Computed values

Within r²SCAN+rVV10, ordered In₀.₆Al₀.₂Ga₀.₂P (010) (Cm) (4.0 Å film) is found to have an electron affinity of 3.6 eV.
A 2D sheet of GeBi₂Te₄ (R-3m) (2 layers) was studied in DFT (LDA), where its electron affinity equals 4.5 eV.